Within PET-OMAD-S (machine-learned potential), CuSiSbS in R3m is found to have a lowest Γ-point phonon frequency excluding acoustic modes (imaginary reported as negative) of 53.30 cm-1, a κl,avg (300 K) of 9.577 W/(m K), a κL (⊥ c, 300 K) of 10.43 W/(m K), a κL along the c axis at 300 K of 7.870 W/(m K) and an isotropic average of the lattice thermal conductivity tensor at 300 K in the absence of isotopic disorder of 9.707 W/(m K).
TaPd6Al in P4/mmm was studied in EAM (force field), where its lowest Γ-point phonon frequency excluding acoustic modes (imaginary reported as negative) equals 84.70 cm-1.
Within optB88-vdW, Sn2Se in P6_3/mmc is found to have a lowest Γ-point phonon frequency excluding acoustic modes (imaginary reported as negative) of -57.33 cm-1.
Within DFT (PBEsol), In2CCl2 in P-3m1 is found to have a lowest Γ-point phonon frequency excluding acoustic modes (imaginary reported as negative) of 80.55 cm-1.
bismuthinite (Bi2S3) in Pnma (+3.6% shear strain between [010] and [100]) was studied in r²SCAN+D3(BJ), where its lowest Γ-point phonon frequency excluding acoustic modes (imaginary reported as negative) equals 18.48 cm-1.
Ag4LiI5 in R-3m was studied in PET-OMat-S (machine-learned potential), where its lowest Γ-point phonon frequency excluding acoustic modes (imaginary reported as negative) equals 10.05 cm-1.
Within DFT (PBEsol), BaMgAsBr in P4/nmm (+2% biaxial strain in the (110) plane) is found to have a lowest Γ-point phonon frequency excluding acoustic modes (imaginary reported as negative) of 35.01 cm-1, a relative permittivity εr (electronic contribution, averaged over directions) of 7.268 and a directionally averaged long-wavelength refractive index of 2.696.
Within r2SCAN meta-GGA, PtSb2 in Pnnm is found to have a lowest Γ-point phonon frequency excluding acoustic modes (imaginary reported as negative) of 78.18 cm-1.
IrPtNiSi3 in R3m was studied in HSE06 hybrid DFT, where its lowest Γ-point phonon frequency excluding acoustic modes (imaginary reported as negative) equals 73.85 cm-1.
MgCd2BeSSe3 in Pm was studied in DFT (PBEsol), where its lowest Γ-point phonon frequency excluding acoustic modes (imaginary reported as negative) equals 25.08 cm-1.
CuSiAsSe in R3m (on the lattice of CuSiAsS) was studied in SevenNet-0 (machine-learned potential), where its lowest Γ-point phonon frequency excluding acoustic modes (imaginary reported as negative) equals 49.49 cm-1.
MgV2S6 in C2/m (+1.5% biaxial strain in the (001) plane) was studied in DFT (PBEsol), where its lowest Γ-point phonon frequency excluding acoustic modes (imaginary reported as negative) equals 76.29 cm-1.
Within PBEsol+D3, Cs2SrCl4 in I4/mmm is found to have a lowest Γ-point phonon frequency excluding acoustic modes (imaginary reported as negative) of 35.70 cm-1.
Within r2SCAN meta-GGA, NbRh3 in Pm-3m (+3% biaxial strain in the (110) plane, other dimensions held) is found to have a lowest Γ-point phonon frequency excluding acoustic modes (imaginary reported as negative) of 98.93 cm-1.
Within MACE-MPA-0 (machine-learned potential), Pb3FeNb2O9 in P-3m1 is found to have a lowest Γ-point phonon frequency excluding acoustic modes (imaginary reported as negative) of -119.5 cm-1.
NaSbTe2 in R3m was studied in DFT (PBEsol), where its lowest Γ-point phonon frequency excluding acoustic modes (imaginary reported as negative) equals 83.81 cm-1.
Within DFT (PBEsol), MoCo2 in Immm is found to have a lowest Γ-point phonon frequency excluding acoustic modes (imaginary reported as negative) of 150.0 cm-1.
RbAgH2I4 in I222 was studied in r2SCAN meta-GGA, where its lowest Γ-point phonon frequency excluding acoustic modes (imaginary reported as negative) equals 20.41 cm-1, its relative permittivity εr (electronic contribution, averaged over directions) equals 3.718 and its directionally averaged long-wavelength refractive index equals 1.928.
Within optB88-vdW, beta-Sn (+1.5% uniaxial strain along [100]) is found to have a lowest Γ-point phonon frequency excluding acoustic modes (imaginary reported as negative) of 40.19 cm-1.
Ti2RhAl3 in P3m1 was studied in DFT (PBEsol), where its lowest Γ-point phonon frequency excluding acoustic modes (imaginary reported as negative) equals 52.00 cm-1.
Within PET-OMat-S (machine-learned potential), BaGa in R-3m (+1.5% uniaxial strain along [11-20]) is found to have a lowest Γ-point phonon frequency excluding acoustic modes (imaginary reported as negative) of 29.82 cm-1.
Within DFT (PBEsol), ZrGeO4 in Cmmm (+3% biaxial strain in the (001) plane, other dimensions held) is found to have a lowest Γ-point phonon frequency excluding acoustic modes (imaginary reported as negative) of 148.1 cm-1.
Within PET-OMat-S (machine-learned potential), Sc4HfTiIn6 in I4/mmm is found to have a lowest Γ-point phonon frequency excluding acoustic modes (imaginary reported as negative) of 62.78 cm-1.
zircon ScVO4 (at 8 GPa) was studied in r2SCAN meta-GGA, where its lowest Γ-point phonon frequency excluding acoustic modes (imaginary reported as negative) equals 51.45 cm-1.
Within PET-OMat-S (machine-learned potential), CaLaSi2 in Amm2 is found to have a lowest Γ-point phonon frequency excluding acoustic modes (imaginary reported as negative) of 139.6 cm-1.
NbNiSi in P-62m was studied in DFT (PBEsol), where its lowest Γ-point phonon frequency excluding acoustic modes (imaginary reported as negative) equals 150.1 cm-1, its ρab (phonon-limited, 300 K) equals 186.9 uOhm cm, its phonon-induced electrical resistivity in the c direction at 300 K equals 65.77 uOhm cm, its EPC constant λ equals 0.567 and its average distance an electron travels between collisions at 300 K equals 2.062 nm.
Within PET-MAD-S 1.6 (machine-learned potential), In4Al2PSb5 in P3m1 is found to have a lowest Γ-point phonon frequency excluding acoustic modes (imaginary reported as negative) of 24.36 cm-1.
TiRuFeGe in F-43m (+3% uniaxial strain along [001]) was studied in HSE06 hybrid DFT, where its lowest Γ-point phonon frequency excluding acoustic modes (imaginary reported as negative) equals 213.4 cm-1.
ZrTiGe2O8 in Immm was studied in DFT (PBEsol), where its lowest Γ-point phonon frequency excluding acoustic modes (imaginary reported as negative) equals 61.73 cm-1.
Within HSE06 hybrid DFT, AlB3P2As2 in P3m1 is found to have a lowest Γ-point phonon frequency excluding acoustic modes (imaginary reported as negative) of 72.29 cm-1.
Within DFT (PBEsol), HfZrO4 in P-4m2 (at 10 GPa) is found to have a lowest Γ-point phonon frequency excluding acoustic modes (imaginary reported as negative) of 132.1 cm-1, a relative permittivity εr (electronic contribution, averaged over directions) of 5.417, a κL along the c axis at 300 K of 6.575 W/(m K), a directionally averaged long-wavelength refractive index of 2.328 and a ne − no of -0.081.
Within DFT (PBEsol), Pb2SnCdSe4 in Pm (on the lattice of Pb2SnZnSe4) is found to have a lowest Γ-point phonon frequency excluding acoustic modes (imaginary reported as negative) of 18.08 cm-1.